Task: estimate the GGA-PBEsol result for Sc substituting for Mg in chalcopyrite MgSiAs2 in I-42d (1 in 16) (remark: doubtful: the moment doesn't fit the electron count, so bands are partly filled on this k-mesh).
Answer: cell spin magnetic moment 0.750 μ_B and highest spin moment of any atom 0.301 μ_B

Task: estimate the DD-r2SCANH result for the neutral Cu_i defect in NbTeBr3 in P2/c, No. 13 (40-atom simulation cell).
Answer: cell spin magnetic moment 1 μ_B and highest spin moment of any atom 0.921 μ_B

Q: What does r2SCAN+D3(BJ) give for the As_Mg defect (6-fold site) in tetragonal magnesium orthotitanate (1 of 8 replaced)?
A: The cell spin magnetic moment is 1 μ_B and the highest spin moment of any atom is 0.624 μ_B.

Task: estimate the r2SCAN+D3(BJ) result for the Au_Si defect in K2NiF4-type dicalcium silicate (1 of 5 replaced).
Answer: cell spin magnetic moment 1 μ_B and highest spin moment of any atom 0.444 μ_B

Task: estimate the GGA-PBEsol result for the Ni_Ga defect (4-fold site) in monoclinic gallium(III) oxide (1 of 12 replaced).
Answer: cell spin magnetic moment 3 μ_B and highest spin moment of any atom 1.784 μ_B

Q: What does MS-B86bl give for Nb2Si25C27 in R3m, No. 160 (distant pair) (remark: doubtful: the moment doesn't fit the electron count, so bands are partly filled on this k-mesh)?
A: The cell spin magnetic moment is 0.695 μ_B and the highest spin moment of any atom is 0.257 μ_B.

Q: What does optB88-vdW give for Lu substituting for Pb in α-PbO in P4/nmm (1 in 16)?
A: The cell spin magnetic moment is 0.999 μ_B and the highest spin moment of any atom is 0.135 μ_B.

Task: estimate the SCAN result for the neutral V_In defect (6-fold site) in CdInGaO4 in Cm, No. 8 (28-atom simulation cell).
Answer: cell spin magnetic moment 3 μ_B and highest spin moment of any atom 0.481 μ_B